Simulation summary

- NiPaAs (space group P-6m2): r2SCAN meta-GGA calculated Eg 0.00 eV
- ZnSiP2 (space group P-4m2): HSE06 hybrid DFT calculated Eg 1.46 eV; vs experiment: ZnSiP2 (I-42d): band gap 2.13 eV (77 K, pseudodirect or indirect, weak, E perpendicular to c, possibly defect-related, absorption)